{"formula": "tin lead oxide (SnPb3O8)", "sg": "#6", "xc": "r2SCAN meta-GGA", "mean distance from Pb to its 7 nearest neighbours [Å]": 2.248, "mean distance from Sn to its 7 nearest neighbours [Å]": 2.171}
{"formula": "V2FeNiSn2", "sg": "I-42d", "xc": "MACE-MPA-0 (machine-learned potential)", "lowest optical phonon at the zone centre (negative if imaginary) [cm⁻¹]": 69.44}
{"formula": "intermetallic CoPt3(110)", "sg": "#123", "case": "7.7 Å slab", "xc": "mTASK", "remark": "doubtful", "net moment [μB per atom]": 0.75}
{"formula": "intermetallic Hf4RhAu", "sg": "#123", "case": "neutral missing Hf atom (12-fold site), 24 atoms per supercell, pure elements as reference", "xc": "rev-vdW-DF2", "remark": "doubtful: it includes the strain energy of another functional's geometry", "defect formation energy [eV]": 3.44}
{"formula": "intermetallic Ta4Mo3Ir", "sg": "#47", "xc": "HSE06 hybrid DFT", "volume [Å³ per atom]": 16.4}
{"formula": "Al4NP3", "sg": "#8", "xc": "DFT (PBEsol)", "bulk modulus [GPa]": 101}
{"formula": "intermetallic Y3Pd2(100)", "sg": "#127", "case": "3.8 Å slab", "xc": "MEAM (force field)", "surface energy [J/m²]": 2.01}
{"formula": "manganese iron germanide (Mn2FeGe)", "sg": "#216", "case": "(110) face, 10.0 Å slab", "xc": "DFT (PBEsol)", "remark": "doubtful", "surface energy [J/m²]": 2.65}
{"formula": "Cu2HgGeSTe3(010)", "sg": "#8", "case": "8.5 Å slab", "xc": "r2SCAN meta-GGA", "mean distance to the nearest neighbour [Å]": 2.403, "distance between the film's outermost nuclei [Å]": 8.284, "shortest distance between two atoms [Å]": 2.142}
{"formula": "niobium boride (Nb3B2)", "sg": "#127", "case": "(101) face, 7.2 Å slab", "xc": "r2SCAN meta-GGA", "surface energy [J/m²]": 3.43}
{"formula": "CeMo2CSi2", "sg": "#123", "case": "Ga on the Si site, 1/8 substitution", "xc": "r2SCAN+D3(BJ)-ATM", "density of states within about 0.4 eV of the Fermi level [states/eV per atom]": 1.120}
{"formula": "intermetallic Pt3Ag2", "sg": "#166", "xc": "r2SCAN meta-GGA", "volume [Å³ per atom]": 15.9}
{"formula": "NaCu3ZrTeSeS2", "sg": "Cm", "xc": "HSE06 hybrid DFT", "volume [Å³ per atom]": 23.1}
{"formula": "In2Ga2Se3Te", "case": "neutral Ga vacancy (next to 1 In, 1 Se and 2 Te) in a sheet, 32-atom cell, from the pure elements", "xc": "vdW-DF2", "remark": "doubtful: it includes the strain energy of another functional's geometry", "defect formation energy [eV]": 2.17}
{"formula": "intermetallic Ba4IrCuZn2(11-20)", "sg": "#187", "case": "11.1 Å slab", "xc": "HSEsol", "work function [eV]": 2.51}
{"formula": "intermetallic Au3Cu2In(010)", "sg": "#65", "case": "19.4 Å slab", "xc": "TASK", "density of states within about 0.2 eV of the Fermi level [states/eV per atom]": 0.273}